First-principles data

compound	space group	system	method	remark	result
F-terminated α-Al2O3(0001) (15.3 F/nm²)	-	reaction Al* + 3 F* + 3 CH3COOH(g) → Al vacancy + Al(CH3COO)3(g) + 3 HF(g) at a top Al atom (originally bonded to 3 O and 3 F), surface unit cell of 1.37 nm²	r²SCAN+rVV10	this method missed its lab check on which materials etch	overall reaction energy per atom removed 4.42 eV
H-terminated Si(100)-(2×1) (one H per dimer atom)	-	Ni atom (in C5H7NiO2; bonded to 2 O, and to 2 Si of the surface) of the adsorbed product of the step Si-H* + Ni(acac)2 → Si-Ni(acac)* + Hacac, coverage 0.85 × 10¹⁴ cm⁻²	r²SCAN on r²SCAN+rVV10 geometries	the product may have lower forms	Bader effective charge of nickel in the ground state 0.22 e; net Bader charge of the core-ionized nickel atom, core-hole charge included 0.44 e; increase in the adsorbate's Bader electron population with the core hole (an overestimate of the charge transfer) 0.62
O vacancy close to the SiO2/GaN interface for the two polar orientations of GaN	-	1.2 Å into the amorphous SiO2 from interface 1, the Ga face, (0001), of GaN against SiO2, total charge 0, reaction: the O vacancy + H2 → 2 H on its cations	hybrid DFT (HSE06)	one path at one site in one model; not checked against measurements	ΔE‡ (forward) 1.57 eV; Ea,rev 2.53 eV; energy difference between final and initial states, E_f − Ei -0.95 eV
initially bare MgO(100) after replacing 11.4 O per nm² with S	-	reaction O(surface) + H2S(g) → S(surface) + H2O(g), surface unit cell of 1.41 nm²	r²SCAN+rVV10	not checked against measurements; a rebuilt layer, which a real surface needn't reach; the slab may be too thin	mean differential reaction energy over the range from zero to this coverage 0.81 eV; mean energy change of the reaction on going from 8.5 nm⁻² to this coverage 0.74 eV
pristine Au(111)	-	ordered monolayer of the phosphonic acid C18H39O3P (R-PO(OH)2 → RPO3* + H2, R = octadecyl), 3.92 molecules per square nanometre, with 2 in the computational cell	rev-vdW-DF2	this kind of calculation missed its lab check; such tilts were far too large; without the herringbone reconstruction	average chain tilt angle with respect to the surface normal 44.5 deg
short-circuited Rh/o-Hf0.5Zr0.5O2/Rh heterostructure (polar Pca2_1 phase, all layers (111)-oriented)	-	6 cation planes thick, ordered alloy, fcc Rh strained to fit the film, abrupt single-domain model, polarization counted from cubic fluorite, with 1 O removed for each outermost cation at its top interface, polarized toward the top interface, planes counted from the interface that the polarization points away from	r²SCAN+rVV10	not checked against measurements	Bader charge averaged over the cations in cation plane 1 2.58 e; Bader charge averaged over the cations in cation plane 2 2.67 e; Bader charge averaged over the cations in cation plane 3 2.67 e; Bader charge averaged over the cations in cation plane 4 2.67 e; Bader charge averaged over the cations in cation plane 5 2.67 e; Bader charge averaged over the cations in cation plane 6 2.10 e
H-terminated Ge(100)-(2×1) (one H per dimer atom)	-	etch step (*Ge)2(*GeH)Ge(CH3) + HF(g) → (*Ge)2GeF(CH3) + *GeH2 (HF breaking the Ge-Ge dimer bond), 1.28 nm² supercell	r²SCAN+rVV10	not checked against measurements	adsorption energy E_ads before reaction (negative = exothermic) -0.21 eV; reaction energy from separated reactants to product -0.40 eV
zinc oxide	-	lithium–lithium defect pair (Li_Zn–Li_Zn), charge -1, spin 1/2, about C1 symmetry, nucleus: O with 4 Zn at 1.95 to 1.99 Å, 3.06 Å from the atom with the most spin	PBEsol on HSE06 geometries	-	¹⁷O isotropic hyperfine coupling constant -1.17 MHz; ¹⁷O anisotropic hfi parameter (A∥ − a)/2 -6.22 MHz; CQ(¹⁷O) -0.55 MHz; spin density integrated over the atom's Voronoi cell 0.036 electrons
beta-Si3N4	P63/m	Pd on Si's site, charge +1, spin 1/2, about Cs symmetry, nucleus: N with 2 Si at 1.75 Å and 1 Pd at 1.98 Å, 1.98 Å from the atom with the most spin	hybrid DFT (HSE06)	-	integrated p spin density inside the atomic PAW sphere 0.092 electrons
In-Ga-Zn oxide (amorphous, 1:4:1 metal atomic ratio)	-	Zn atom (bonded to 5 O at 1.96 to 2.49 Å), melt-quench model no. 3, without defects	LAK on r²SCAN geometries	such values missed their lab check; a learned potential made the glass	⁶⁷Zn C_Q 18.3 MHz
aqueous cleavage of the Si-O bond of SiH2(SiH3)-OH (a cluster model of silicon) by OH⁻	-	3 additional explicit water molecules, 1 M etchant, associative mechanism	ωB97M-V/C-PCM//B3LYP-D4	this method missed its lab check	Gibbs free energy of activation ΔG‡ at 25 °C for the greatest climb from the reactants or any previously reached minimum 48.1 kJ mol⁻¹; per-bond log10 TST rate (rate in s⁻¹) for 1 M etchant at T = 25 °C 4.4
unpassivated TiC(100) surface	-	etch step CF4(g) → CF3 (near the surface, with no covalent bond to it) + F (on 1 Ti) (CF4 breaking its C-F bond), surface unit cell of 1.21 nm²	rev-vdW-DF2//r²SCAN+rVV10	not checked against measurements	Ea from the adsorbed state 1.59 eV; transition-state energy vs. reactants at infinite separation 1.41 eV; reverse reaction barrier 0.26 eV; overall activation energy, taken as the largest climb from any state to a later one 1.59 eV
atomic hydrogen adsorbed on the Ir(211) surface at a cyclopentadienyl precoverage of 1.6 nm⁻²	-	1.82 nm² surface supercell	RPBE//rev-vdW-DF2	the same calculation in rev-vdW-DF2 missed its lab check on clean surfaces	reaction energy of formation from gaseous H2 -0.63 eV
reaction of Si(OH)2F-OH with the H2F3⁻ ion in water that breaks the Si-O bond	-	3 additional explicit water molecules, 1 M etchant, associative mechanism	ωB97M-V/C-PCM//B3LYP-D4	this method missed its lab check; the change with temperature is unreliable	per-bond log10 TST rate (rate in s⁻¹) for 1 M etchant at T = 80 °C 6.3
Al_Ga with added F near the a-HfO2/a-InGaZnO4 interface	-	a-InGaZnO4 side of interface 1, d = 6.4 Å	DFT (r2SCAN)	one site in one model; shallow levels aren't counted	stable charge q between the valence and conduction band edges of a-InGaZnO4 -1 e
monoclinic HfO2	P21/c	C on O's site next to Nb on Hf's site, charge 0, spin 1/2, on the O site with 4 Hf at a mean 2.20 Å, about C1 symmetry, nucleus: O with 3 Hf at 2.04 to 2.15 Å, 2.9 Å from the atom with the most spin	DD-PBE0 on HSE06 geometries	this charge is never the stable one	¹⁷O isotropic hyperfine coupling constant -8.05 MHz; ¹⁷O anisotropic hfi parameter (A∥ − a)/2 -4.06 MHz; CQ(¹⁷O) -0.65 MHz; spin density integrated over the atom's Voronoi cell 0.027 electrons
cubic rhodium aluminide	Pm-3m	osmium diffusion by exchange with a vacancy, begun from Os on an Al site and an Al vacancy, lowest pair configuration with Os relocated to an Rh site	DFT (r2SCAN)	this method missed its lab check; an upper bound	extrinsic diffusion activation energy (fixed vacancy concentration) 1.92 eV
rs-Al0.67Sc0.33N doped with 8.33 cation% Si and 8.33 anion% C	-	fully relaxed Al28Sc16Si4C4N44 supercell, one special quasi-random structure	r²SCAN+rVV10	this method missed its lab check	relative energy (wurtzite phase = 0) 198.8 meV per formula unit
α-cristobalite SiO2(101) with 4.9 single silanols per nm²	-	reaction O-AlEt2* + O3 → O-AlEt(OOOEt)* (oxidant's insertion; following O-H* + AlEt3 → O-AlEt2* + C2H6; the grafted Al is bonded to one O and one OH of the surface), 1.63 nm² cell	transition-state theory on rev-vdW-DF2//r²SCAN+rVV10	not checked against measurements; a barrierless path may exist; a lower path may exist; a spin crossing wasn't calculated; an electron probably moves on adsorption; its electronic state is in doubt; one determinant describes ozone poorly; the surface has already gained unpaired spins	common logarithm of the rate constant in s⁻¹ for the adsorbed reactant to cross the barrier at 100 °C 9.4; common logarithm of the rate constant in s⁻¹ for the adsorbed reactant to cross the barrier at 200 °C 10.0; common logarithm of the rate constant in s⁻¹ for the adsorbed reactant to cross the barrier at 300 °C 10.4; common logarithm of the rate constant in s⁻¹ for the adsorbed reactant to cross the barrier at 400 °C 10.7
wurtzite BeO	P63mc	interstitial Li, in the lowest form on its migration path	DFT-PBEsol	not checked against measurements	trace of the relaxation volume tensor for q = +1, EF at the VBM 5.2 Å³; relaxation volume of the defect with charge +1, electron chemical potential at the CBM 12.9 Å³
Si-Si bond cleavage in Si(SiH3)F2-SiH3 (a cluster model of silicon) by OH⁻ in aqueous solution	-	4 additional explicit water molecules, 1 M etchant, associative mechanism	PBE0-D3(BJ)/SMD//B3LYP-D4	this method missed its lab check; the change with temperature is unreliable	per-bond log10 TST rate (rate in s⁻¹) for 1 M etchant at T = 80 °C 6.7
the gas-phase ligand exchange TiH2CpCl + SiH4 → TiH3Cp + SiH3Cl	-	-	PW6B95-D3(BJ)//ωB97X-D3(BJ)	not checked against measurements	ΔHr(T = 298 K) 132.6 kJ mol⁻¹
bcc W Σ11 (113)[1-10] symmetric tilt grain boundary containing Cl	-	solute concentration at the boundary of 1 atom/1.00 nm²	DFT-PBEsol	only its sign in r2SCAN was checked against measurements	Rice-Wang strengthening energy per solute atom (positive = strengthening, negative = embrittling), solute left at its as-cleaved site -4.21 eV
adsorbate-free InAs(110)	-	neutral Sb atom on As's site, surface cell area 1.57 nm²	r²SCAN+rVV10	-	average distance from the antimony atom in the uppermost atomic layer to the host atoms bonded to it 2.80 Å; mean Sb–host bond distance with Sb in the 2nd atomic layer 2.78 Å; average bond length between Sb in the third atomic layer and its host neighbors 2.79 Å; mean Sb-host bond length in the third subsurface layer 2.77 Å; d_avg of the Sb–host bonds with Sb in atomic layer 6 2.77 Å
gallium nitride	-	fluorine–phosphorus defect pair (F_N–P_N), charge +1, spin 1/2, about C1 symmetry, nucleus: Ga with 3 N at 1.91 to 1.94 Å, 2.96 Å from the atom with the most spin	hybrid DFT (HSE06)	this charge is never the stable one; the isotropic part lacks core polarization	⁶⁹Ga principal hyperfine coupling constant (smallest in magnitude) 315 MHz; ⁶⁹Ga A-tensor eigenvalue of intermediate magnitude 318 MHz; largest-magnitude principal value of the ⁶⁹Ga hyperfine tensor 437 MHz
zincblende ZnO with 4.17% Y and 2.08% charge-compensating vacancies on the cation sublattice	-	fully relaxed Zn45Y2O48 supercell, one special quasi-random structure	DFT (LDA)	not checked against measurements	a-axis lattice parameter 4.498 Å
SiH2I2 on Si-terminated C54 TiSi2(111) with preadsorbed CH3 (10.3 nm⁻²)	-	1.36 nm² surface supercell	RPBE//rev-vdW-DF2	the same calculation in rev-vdW-DF2 missed its lab check on clean surfaces; the surface itself rearranges; the layer rearranges into a lower form than its reference; a pose with a barely broken bond is lower; an adsorbed state may be short-lived; it may split as it lands; the layer has a lower arrangement that the search missed; may include a further rebuilding of the surface; it binds differently on the clean surface	ΔE_ads relative to the clean surface (positive = weaker adsorption) -0.10 eV
Ta5N6	P63/mcm	Ir on Ta's site, the lowest of the inequivalent sites	PBEsol on r²SCAN geometries	not checked against measurements	solution energy of Ir relative to bulk Ir and bulk Ta 4.64 eV
amorphous In-Ga oxide (In:Ga = 2:1)	-	O atom (neighbours In at 2.05 Å (which has 5 O), In at 2.06 Å (5 O), In at 2.16 Å (6 O); 2.6 Å from the defect) at an O vacancy (charge +2; the missing O was bonded to 4 In; nearest metals In at 2.3 Å, In at 2.4 Å, In at 2.5 Å, In at 2.8 Å and In at 3.0 Å)	r²SCAN ΔSCF	not checked against measurements; a learned potential made the glass; without the cell's charged background, about 0.2 eV higher per unit of positive charge	O 1s core-level binding energy shift relative to the O average in the defect-free film 0.63 eV
In-Ga-Zn oxide (amorphous, 2:3:1 metal atomic ratio)	-	O atom (bonded to 3 In and 1 Ga; 3.60 Å from the defect) at interstitial H (charge +1; as a hydroxyl; nearest metals Ga at 2.5 Å, In at 2.7 Å, In at 2.9 Å, Zn at 3.1 Å and Ga at 3.1 Å)	DFT (r2SCAN)	such values missed their lab check; a learned potential made the glass	NQCC C_Q for ¹⁷O -3.40 MHz; EFG tensor asymmetry 0.84
(111) facet of In2O3 in the bixbyite structure, hydroxylated to 3.4 bridging OH per nm²	-	surface O atom (bonded to H and In, and to Hf of the adsorbate; 0.5 Å above the adsorbate-free surface's top heavy atom) beside reacted Hf(NMe2)4 (turned into C8H25HfN4 (with H from the slab, on In and O)), coverage 0.56 × 10¹⁴ cm⁻²	HSE06 ΔSCF on r²SCAN+rVV10 geometries	its lab check passed, but had no case like this; other products may be lower	binding energy Eb of the oxygen 1s level with respect to the vacuum level of the surface without adsorbates (calibrated to one measured line) 535.56 eV; O 1s CLS relative to the substrate component 1.73 eV
reaction Ni(CH2CHCH2)(Cp)* → Ni(cyclo[CCHCHCHCH])(CH2CHCH2)* + H* on Si-terminated NiSi2(111) precovered with 7.8 Cl per nm²	-	1.15 nm² surface supercell	r²SCAN+rVV10//rev-vdW-DF2	the same calculation in rev-vdW-DF2 missed its lab check on clean surfaces' barriers; the surface itself rearranges; the layer rearranges into a higher form than its reference, and a lower one may exist; a lower path may have been missed	reaction barrier measured from the adsorbed reactant 2.30 eV; transition-state energy relative to the gas-phase reactant 1.57 eV